DFT results

ZnGaInO4 [P2/m, No. 10], W substitutional on Ga (WGa), Ga and Zn ordered in rows, charge +1, spin 1, about Cs symmetry, nucleus: In with 6 O at 2.15 to 2.26 Å, 3.7 Å from the atom with the most spin / PBEsol on HSE06 geometries / C_Q(¹¹⁵In): 202 MHz / Voronoi spin population of the atom: 0.006 electrons